Computed values

Q: What does derived from HSE06, and from the study of self-trapping (r2SCAN+rVV10, with the carrier's self-interaction removed), with any spin-orbit correction give for orthorhombic SrSnO2 [Pmmn]?
A: The theoretical bandgap with any SOC correction, minus the depth of the hole polaron level is 1.34 eV.

Task: estimate the derived from HSE06, and from the study of self-trapping (r2SCAN, with the carrier's self-interaction removed), with any spin-orbit correction result for monoclinic ZnScGaO4 [P2_1/m].
Answer: theoretical bandgap with any SOC correction, minus the depth of the hole polaron level 3.03 eV

Q: What does derived from HSE06, and from the study of self-trapping (r2SCAN+rVV10, with the carrier's self-interaction removed), with any spin-orbit correction give for orthorhombic NaSi2N3 [Cmc2_1]?
A: The theoretical bandgap with any SOC correction, minus the depth of the hole polaron level is 4.83 eV.

Q: What does derived from HSE06, and from the study of self-trapping (r2SCAN+rVV10, with the carrier's self-interaction removed), with any spin-orbit correction give for rhombohedral ordered MgSe0.75S0.25 [R3m]?
A: The theoretical bandgap with any SOC correction, minus the depth of the hole polaron level is 2.98 eV.

Q: What does derived from HSE06, and from the study of self-trapping (r2SCAN, with the carrier's self-interaction removed), with any spin-orbit correction give for KGa2PS6 [P1]?
A: The theoretical bandgap with any SOC correction, minus the depth of the hole polaron level is 2.97 eV.

Task: estimate the derived from HSE06, and from the study of self-trapping (r2SCAN, with the carrier's self-interaction removed), with any spin-orbit correction result for orthorhombic Al2Se2S [Imm2].
Answer: theoretical bandgap with any SOC correction, minus the depth of the hole polaron level 2.37 eV

Task: estimate the derived from HSE06, and from the study of self-trapping (r2SCAN, with the carrier's self-interaction removed), with any spin-orbit correction result for rhombohedral strontium orthoborate [R-3c].
Answer: theoretical bandgap with any SOC correction, minus the depth of the hole polaron level 4.16 eV

Task: estimate the derived from HSE06, and from the study of self-trapping (r2SCAN+rVV10, with the carrier's self-interaction removed), with any spin-orbit correction result for monoclinic In2TeS2 [Cc].
Answer: theoretical bandgap with any SOC correction, minus the depth of the hole polaron level 0.96 eV

Q: What does derived from HSE06, and from the study of self-trapping (r2SCAN+rVV10, with the carrier's self-interaction removed), with any spin-orbit correction give for KSH [P21/m]?
A: The theoretical bandgap with any SOC correction, minus the depth of the hole polaron level is 2.24 eV.

Task: estimate the derived from HSE06, and from the study of self-trapping (r2SCAN+rVV10, with the carrier's self-interaction removed), with any spin-orbit correction result for orthorhombic HfSnO4 [Cmmm].
Answer: theoretical bandgap with any SOC correction, minus the depth of the hole polaron level 2.82 eV

Task: estimate the derived from HSE06, and from the study of self-trapping (r2SCAN, with the carrier's self-interaction removed), with any spin-orbit correction result for orthorhombic PbGaO(BO3) [Pnma].
Answer: theoretical bandgap with any SOC correction, minus the depth of the hole polaron level 3.29 eV

Task: estimate the derived from HSE06, and from the study of self-trapping (r2SCAN+rVV10, with the carrier's self-interaction removed), with any spin-orbit correction result for triclinic BiSeS5 [P1].
Answer: theoretical bandgap with any SOC correction, minus the depth of the hole polaron level 1.12 eV

Q: What does derived from HSE06, and from the study of self-trapping (r2SCAN+rVV10, with the carrier's self-interaction removed), with any spin-orbit correction give for trigonal potassium hexacyanoplatinate(IV) [P-31m]?
A: The theoretical bandgap with any SOC correction, minus the depth of the hole polaron level is 6.38 eV.

Q: What does derived from HSE06, and from the study of self-trapping (r2SCAN, with the carrier's self-interaction removed), with any spin-orbit correction give for baddeleyite-type tantalum oxynitride?
A: The theoretical bandgap with any SOC correction, minus the depth of the hole polaron level is 2.42 eV.

Q: What does derived from HSE06, and from the study of self-trapping (r2SCAN, with the carrier's self-interaction removed), with any spin-orbit correction give for tetragonal ZnBeO2 [I-42d]?
A: The theoretical bandgap with any SOC correction, minus the depth of the hole polaron level is 3.67 eV.

Task: estimate the derived from HSE06, and from the study of self-trapping (r2SCAN, with the carrier's self-interaction removed), with any spin-orbit correction result for trigonal Mg4Nb2O9 [P-3c1].
Answer: theoretical bandgap with any SOC correction, minus the depth of the hole polaron level 3.21 eV